First-principles data

## Co2WHfSi2 (010) surface (Pmc21, orthorhombic), slab thickness = 14.1 Å
PBE results
surface formation energy: 2.74 J m⁻²

## copper aluminum ditelluride (CuAlTe2) (I-42d, tetragonal), (110) face, slab thickness = 6.4 Å
WC results
remark: doubtful: it includes the strain energy of another functional's geometry
surface formation energy: 0.36 J m⁻²

## niobium phosphide (NbP) (I41md, tetragonal), (110) face, slab thickness = 4.7 Å
PBE results
remark: doubtful: it includes the strain energy of another functional's geometry
surface formation energy: 1.98 J m⁻²

## HfBaO2 (11-20) surface (R3m, rhombohedral), slab thickness = 7.3 Å
LDA results
surface formation energy: 0.37 J m⁻²

## TaZrC2 (110) surface (P4/mmm, tetragonal), slab thickness = 9.2 Å
PET-OMAD-S (machine-learned potential) results
surface formation energy: 1.69 J m⁻²

## ordered Sn0.5Si0.5O2 (010) surface (Cmmm, orthorhombic), slab thickness = 9.7 Å
rigid-ion Morse (force field) results
surface formation energy: 2.02 J m⁻²

## NiAs-type chromium monotelluride (10-10) surface (P63/mmc, hexagonal), slab thickness = 3.6 Å
MACE-MPA-0 (machine-learned potential) results
surface formation energy: 0.39 J m⁻²

## hcp cadmium (0001) surface, slab thickness = 10.6 Å
PET-OMat-S (machine-learned potential) results
surface formation energy: 0.26 J m⁻²
observed: Cd (phase not stated): mean surface energy = 0.675 J/m² (563 to 573 K)

## ordered MgS0.8Te0.2 (11-20) surface (R-3m, rhombohedral), slab thickness = 5.7 Å
RPBE results
remark: doubtful: it includes the strain energy of another functional's geometry
surface formation energy: 0.77 J m⁻²

## SiGeO4 (I41md), (110) surface, 4.3 Å film
PBEsol results
surface formation energy: 1.08 J m⁻²

## titanium monosulfide (TiS) (P-6m2, hexagonal), (11-20) face, slab thickness = 8.2 Å
SevenNet-l3i5 (machine-learned potential) results
surface formation energy: 1.37 J m⁻²

## rock-salt magnesium telluride (110) surface, slab thickness = 16.7 Å
r2SCAN results
surface formation energy: 0.54 J m⁻²

## SnNaP (11-20) surface (P63mc, hexagonal), slab thickness = 7.9 Å
PET-OMat-S (machine-learned potential) results
surface formation energy: 0.49 J m⁻²

## AlInScN3 (010) surface (Imm2, orthorhombic), slab thickness = 8.9 Å
PBEsol results
surface formation energy: 1.02 J m⁻²

## TiAgGe (10-10) surface (P-62m, hexagonal), slab thickness = 11.7 Å
PET-OMat-S (machine-learned potential) results
surface formation energy: 1.25 J m⁻²

## K3P (P63/mmc), (0001) surface, 15.2 Å film
PW91 results
remark: doubtful: it includes the strain energy of another functional's geometry
surface formation energy: 0.21 J m⁻²

## c-boron phosphide (110) surface, slab thickness = 11.2 Å
PBE results
remark: doubtful: it includes the strain energy of another functional's geometry
surface formation energy: 1.98 J m⁻²

## galena (PbS) (Fm-3m), (110) surface, 10.4 Å film
PBEsol results
surface formation energy: 0.56 J m⁻²

## wurtzite silver bromide (11-20) surface, slab thickness = 13.1 Å
PBE results
remark: doubtful: it includes the strain energy of another functional's geometry
surface formation energy: 0.08 J m⁻²

## delafossite silver indium oxide (11-20) surface, slab thickness = 4.9 Å
PBEsol results
surface formation energy: 0.99 J m⁻²

## LaAg2Mg (110) surface (Fm-3m, cubic), slab thickness = 5.0 Å
PET-MAD-S 1.6 (machine-learned potential) results
surface formation energy: 0.80 J m⁻²

## Fe2MoB4 (001) surface (Immm, orthorhombic), slab thickness = 12.5 Å
WC results
remark: doubtful: it includes the strain energy of another functional's geometry
surface formation energy: 2.78 J m⁻²

## high-temperature clinoenstatite (magnesium metasilicate), (001) face, slab thickness = 9.9 Å
PET-OMat-S (machine-learned potential) results
surface formation energy: 1.07 J m⁻²

## titanium dioxide (TiO2) (Pnma, orthorhombic), (001) face, slab thickness = 13.5 Å
PBE results
remark: doubtful: it includes the strain energy of another functional's geometry
surface formation energy: 0.65 J m⁻²
observed: TiO2 (rutile, P42/mnm): mean surface energy = 2.2 J/m² (surface enthalpy)